Simulation summary

r2SCAN+rVV10 gives the (110) surface of Cs2PoI6 [Fm-3m] (ending in half a plane of I over Cs2PoI2) a surface energy of 0.16 J/m2.
r2SCAN+rVV10 with HSE06 band edges predicts that Te vacancy in AgInTeS [Cc] (in the growth that favours it most) has a formation energy with Fermi level at valence band top (charge +2) of 1.27 eV, a formation energy with Fermi level at valence band top (charge 0) of 1.64 eV, a formation energy with Fermi level at valence band top (charge -1) of 3.06 eV and a formation energy with Fermi level at valence band top (charge -2) of 4.06 eV.